Calculated properties

With r2SCAN meta-GGA, we obtain for trigonal iron osmium oxide (Fe2OsO6) (P-31m, no. 162) a cell volume per atom of 10.1 A^3/atom.

Calculations on monoclinic Pd5Br2Cl8 (Cm, no. 8) with r2SCAN+rVV10 yield a net magnetic moment μ of 0.00 μB per atom.